Calculated properties

PBEsol run on MgHfTiO5 [Cmc21] (remark: doubtful) finished: mean electron mass = 2.41 electron masses
r2SCAN+D4 run on rhombohedral BiAsTe₃ [R3m] finished: volume = 31.6 Å³ per atom